Calculated properties

compound  space group  system  theory  remark  result  experimental value
AlSiCN  P3m1  -  r²SCAN  -  volume per atom 10.4 A^3/atom  -
Pb₇S₂Se₂Te₃  P1̄  -  HISS+SOC  doubtful: the gap is so narrow that the bands may be inverted  me* 0.05 mₑ  -
chalcopyrite silver indium diselenide  I4̄2d  (1 1 0) face, thickness t = 10.7 Å  GGA-PBEsol  -  valence band maximum below the vacuum level 5.62 eV  -
HfZrAg  I4mm  (1 0 0) face, thickness t = 8.0 Å  DFT-LDA  doubtful: it includes the strain energy of another functional's geometry  E_surf 2.10 J/m^2  -
Li₂MgTiO₄  I4̄m2  (1 0 0) face, thickness t = 6.0 Å  r²SCAN+D3(BJ)-ATM  -  electron affinity 3.50 eV  -
KGaPo₂  I4/mcm  -  HSE  -  calculated smallest direct gap 1.225 eV  -
Rb2PdH4  P42/mnm  (100) surface, 14.5 Å film  AM05  -  valence band maximum below the vacuum level 4.14 eV  -
ZnTe (zinc telluride)  F4̄3m  (1 1 0) face, thickness t = 8.6 Å  HSE06@PBE  -  electron affinity 3.04 eV  ZnTe (cubic, F-43m): electron affinity = 3.53 eV (298 K)